Computed values

We ran HISS on a S_O-Sn_Si pair in low quartz (silica) (spin-polarized, total moment 1 μB at charge state +3 and 0 μB at charge state +2, not the lowest-energy structure but a metastable one at charge state +3) (remark: it has rearranged away from the named sites; one charge is never the lowest (negative U); an unsure charge correction; such values missed their lab check) and found that its vertical emission energy for radiative capture of an electron by the defect in charge state +3 is 6.82 eV and its Franck-Condon photoionization energy for hole release from charge +3 is 2.15 eV. We ran r2SCAN+rVV10 on the reaction CH3* + H* → CH4(g) (recombinative desorption) at two top atoms that face each other across a trough (Al-CH3 and As-H) on (110)-oriented AlAs surface, otherwise free of adsorbates (periodic cell with a 1.36 nm² cross section) (remark: its k-points omit Γ, so the gap may be too wide) and found that its E_LUMO − E_vac of the slab after reaction, with any gaseous byproduct removed is -3.96 eV. We ran r2SCAN+rVV10 on a C atom (bonded to 2 H, N and C; C-N 1.50 Å, C-C 1.52 Å; one of 2 alike) of intact adsorbed Hf(NEtMe)4 on bare Si(100), with buckled dimers (p(2×2)) (coverage 0.42 per nm²) and found that its shortest C–H bond length is 1.09 Å, its largest bond length d(C–H) is 1.10 Å and its height relative to the topmost heavy atom of the surface before adsorption is 1.4 Å. We ran HSE06-D3(BJ)//r2SCAN+rVV10 with a ωB97M-V cluster correction on the reaction Si-N-H* + BCl3 → Si-N-BCl2* + HCl (next cycle's ligand exchange; following N-H* + SiCl4 → N-SiCl3* + HCl and then N-SiCl3* + NH3 → N-SiCl2(NH2)* + HCl and then N-SiCl2(NH2)* + NH3 → N-SiCl(NH2)2* + HCl and then N-SiCl(NH2)2* + NH3 → N-Si(NH2)3* + HCl; the grafted Si is bonded to one NH of the surface) on β-Si3N4(0001) with 6.0 NH2 and 6.0 NH per nm² (1.50 nm² cell) (remark: r2SCAN+rVV10 missed its lab check on barriers) and found that its highest minimum-to-saddle barrier is 1.12 eV, its relative energy of the TS (separated reactants = 0) is -0.72 eV, its reverse Ea, largest rise from a local minimum to a saddle along the reverse path is 0.24 eV and its effective activation barrier E_eff (maximum height of any state above any preceding state, desorption included) is 1.13 eV. When Pt migration by the vacancy mechanism in TiSi [Pnma] (on Si's site, paired with a vacancy of Si, axes b < c < a) is calculated with optB86b-vdW on r2SCAN geometries (remark: not checked against measurements; an upper bound; activation energies built on it missed their lab check), the activation energy for migration in the [010] direction is 2.97 eV, the upper bound on the migration barrier for three-dimensional diffusion is 3.01 eV and the highest saddle-point energy for solute jumps, relative to the most stable solute–vacancy pair is 0.62 eV. We ran r2SCAN ΔSCF on r2SCAN+rVV10 geometries on a Cl atom (bonded to Hf; accepting an H bond from N; one of 2 alike) of intact adsorbed HfCl4 on GaN(10-10), with one NH2 on each top Ga and one H on each top N (coverage 1.01 per nm²) (remark: its lab check passed, but had no case like this) and found that its Cl 2p3/2 BE (vs. E_vac of the adsorbate-free surface, one-point calibration to experiment) is 202.73 eV. We ran HSE06 on Ga on Si's site next to vanadium (V, which isn't a vacancy) on Si's site in 4H-SiC [P63mc] (4H polytype, charge -1, spin 1/2, on the hexagonal site of Si and the quasi-cubic site of Si, about Cs symmetry, nucleus: V with 4 C at 1.92 to 1.98 Å, part of the defect and with the most spin) (remark: not checked against measurements) and found that its ⁵¹V quadrupolar coupling constant is -5.61 MHz and its EFG asymmetry parameter η is 0.30. We ran PBEsol on GeTe (germanium telluride) [R3m, rhombohedral] (polar rhombohedral structure, shear along [-12-10] on (10-11), other stresses fully relaxed) (remark: not checked against measurements; the functionals may not fail in the same way; the crystal gives way abruptly) and found that its engineering shear strain γ at the ideal shear strength is 3.5 %. When the aqueous conversion of [Zn(CH2N5)2(OH)(H2O)]⁻ (distorted tetrahedral, singlet, ligand bound by 2 ring N) to [Zn(CH2N5)2(OH)(H2O)2]⁻ (trigonal bipyramidal, singlet, ligand bound by 2 ring N) (balanced by liquid water; ligand, in any protonation state: 5-aminotetrazolate) is calculated with r2SCAN-D4/SMD//B3LYP-D4 with no outer waters (remark: not checked against measurements), the ΔG° at 25 °C is 5.7 kJ mol⁻¹. When an unsaturated bond on a Ga atom bonded to three N atoms, close to the interface of SiO2 on the polar faces of Al0.25Ga0.75N (0.6 Å into the Al0.25Ga0.75N from interface 1, the metal face, (0001), of Al0.25Ga0.75N against SiO2, total charge 0, reaction: Ga-H + HF → Ga-F + H2) is calculated with RPBE (remark: one path at one site in one model; may include a change elsewhere in the stack; not checked against measurements), the ΔE of reaction, isolated reactants to isolated products is -0.45 eV. When Nb-doped 2H-MoTe2 (P63/mmc) with 4.17% of Mo sites substituted (5.4×10²⁰ cm⁻³) (layered bulk, neutral dopants in a periodic supercell, undoped r2SCAN+rVV10 lattice parameters, without SOC) is calculated with HSE06 on r2SCAN+rVV10 geometries (remark: this method missed its lab check; the sampled k-points may miss some valleys), the hole Drude effective mass is 1.15 m0 and the unscreened plasma frequency is 0.806 eV. We ran rev-vdW-DF2 on CH2CHCH/IrSi(011) (b < a < c setting, Si-terminated) with 15.3 Si/nm² preadsorbed (simulation cell of 1.57 nm² in the surface plane) (remark: the surface itself rearranges; an adsorbed state may be short-lived; the layer is metastable) and found that its d(C_ads–Si_surf), shortest is 1.87 Å, its max. C-H bond length (adsorbate) is 1.11 Å and its longest C-C bond length in the adsorbate is 1.49 Å. We ran r2SCAN+rVV10 on the reaction Si-O + HCl → Si-Cl + H-O of one molecule with one Si-O bond in Si4O5N2 (amorphous) (before reaction, with the molecule sitting by one 1.62 Å bond taken as typical, where the attacked silicon bonds to 3 O and 1 N and the departing oxygen bridges 2 Si at 124°) (remark: a learned potential made the glass) and found that its separation between the Si under attack and the departing O is 1.60 Å, its interatomic distance from the attacked Si center to the Cl of the reacting molecule is 3.38 Å, its distance between the Cl of the molecule and the transferred H is 1.36 Å and its d(O_leaving–H_transferred) is 3.75 Å. When Re diffusion by exchange with a vacancy in TiB2 (titanium diboride) [P6/mmm, hexagonal] (substitutional on the Ti site, paired with V_Ti) is calculated with r2SCAN, the q_Bader(Re) at the transition state is 0.48 e, the Re magnetic moment at the saddle point is 0 Bohr magnetons, the transition-state relaxation volume is 5.8 Å^3, the closest Re-B contact in the saddle-point configuration is 2.03 Å and the closest Re-Ti contact in the saddle-point configuration is 2.39 Å. We ran r2SCAN+rVV10 on Ru(EtCp)2 adsorbed on fluorinated rutile TiO2(110), with 5.2 terminal F and 5.2 bridging F per nm² (adsorbed without dissociation, 0.87/nm²) (remark: the gap nearly closes, so it's sensitive to the cell and method; the surface is metastable, as it has a lower form) and found that its Bader charge on the adsorbate (net, positive for electron loss) is 0.72 e, its ΔE_vac on adsorption is -2.47 eV and its absolute value of the Hirshfeld magnetic moment on the adsorbate is 0.71 Bohr magnetons. We ran r2SCAN on a Zn atom (bonded to 4 O; 3.98 Å from the defect) at an O vacancy (charge 0; the missing O was bonded to 4 Zn; nearest metals Zn at 1.3 Å, Zn at 1.7 Å, Zn at 1.8 Å, Zn at 2.9 Å and Zn at 3.5 Å) in amorphous ternary oxide containing gallium and zinc in a mole ratio of 1 to 5 (remark: not checked against measurements; a learned potential made the glass; with the core hole its sign may differ) and found that its initial-state zinc 1s core-electron binding energy minus its mean value in the film without defects is -0.20 eV and its initial-state contribution to the Zn 1s binding energy shift, referenced to the same atom with no defect present is -0.19 eV.